Calculated properties

According to r2SCAN+rVV10, Pnma Sb₂S₃(100) deposited on Fd3̄m Ge(110) has a separation work of 0.787 J m-2, a shortest interatomic distance across the interface of 2.27 Å and an interfacial dipole shift of -0.330 eV. According to r2SCAN+rVV10, Fm3̄m Pt(110) deposited on R3m BaTiO₃(112̄0) (remark: this method failed a lab check: work of separation) has a separation work of 1.57 J m-2. According to r2SCAN+rVV10, F4̄3m CdS(110) deposited on R3̄m Sr₂NI(101̄4) has a separation work of 0.691 J m-2, a shortest interatomic distance across the interface of 2.29 Å and an interfacial dipole shift of 1.42 eV. At the r2SCAN+rVV10 level, I4/mcm Pt₃Ge(211) deposited on Immm Na₂PtO₂(011) (remark: this method failed a lab check: work of separation) shows a separation work of 1.12 J m-2. According to r2SCAN+rVV10, P4/nmm AgLaOS(001) deposited on I4mm BaSrTi₂O₆(110) [perovskite (100)] has a separation work of 1.26 J m-2, a shortest interatomic distance across the interface of 2.20 Å and an interfacial dipole shift of 1.98 eV. According to r2SCAN+rVV10, Pm3̄m HoMg(111) deposited on Fm3̄m Ir(111) has a separation work of 4.43 J m-2, a shortest interatomic distance across the interface of 2.69 Å and a Φ(HoMg) − Φ(Ir) of -2.75 eV. At the r2SCAN+rVV10 level, the Ag(001)–rock salt-type KBr(001) interface (remark: this method failed a lab check: a work of adhesion's change between two substrates) shows an ideal work of separation (W_sep) of 0.390 J m-2, an adhesion work (no more than twice the surface energy of the metal) of 0.387 J m-2 and an equilibrium wetting angle θeq of 135 °. At the r2SCAN+rVV10 level, P6₃/mmc Zr₂InN(0001) deposited on Im3̄m W(111) shows a separation work of 4.09 J m-2, a shortest interatomic distance across the interface of 2.62 Å and a Φ(Zr₂InN) − Φ(W) of 0.383 eV. According to r2SCAN+rVV10, I4/mmm Sr4As2O(001) on Pm-3m SrZrO3(100) has a separation work of 0.971 J m-2, a shortest interatomic distance across the interface of 2.48 Å and an interfacial dipole shift of 0.432 eV. According to r2SCAN+rVV10, Aea2 Si₂CN₄(100) deposited on Pca2₁ HfO₂(110) has a separation work of 2.02 J m-2, a shortest interatomic distance across the interface of 1.63 Å and an interfacial dipole shift of 1.77 eV. According to r2SCAN+rVV10, Pm-3n V3Si(100) on P-3m1 TiTe2(0001), fit 2 has a separation work of 1.82 J m-2, a shortest interatomic distance across the interface of 2.56 Å and a Φ(V₃Si) − Φ(TiTe₂) of -1.37 eV. At the r2SCAN+rVV10 level, P4mm BaTiO₃(110) deposited on P4₂/mnm MnF₂(100) shows a separation work of 1.38 J m-2, a shortest interatomic distance across the interface of 1.98 Å and an interfacial dipole shift of -1.21 eV. At the r2SCAN+rVV10 level, Fm3̄m Rb₂Te(110) deposited on F4̄3m BAs(110) shows a separation work of 0.585 J m-2, a shortest interatomic distance across the interface of 2.41 Å and an interfacial dipole shift of -2.38 eV. According to r2SCAN+rVV10, the Pt(111)–bismite-type Bi₂O₃(010) interface (remark: this method failed a lab check: a work of adhesion's change between two substrates) has an ideal work of separation (W_sep) of 1.01 J m-2, an adhesion work (no more than twice the surface energy of the metal) of 1.01 J m-2 and an equilibrium wetting angle θeq of 121 °. According to r2SCAN+rVV10, I4₁/amd Sn(100) deposited on P4₂/mnm RuO₂(100) has a separation work of 1.29 J m-2, a shortest interatomic distance across the interface of 2.09 Å and a Φ(Sn) − Φ(RuO₂) of -1.68 eV. According to r2SCAN+rVV10, R3̄m Bi₂Se₃(0001) deposited on Ibam Ba₂ZnSb₂(110) has a separation work of 0.436 J m-2, a shortest interatomic distance across the interface of 3.18 Å and an interfacial dipole shift of 1.77 eV.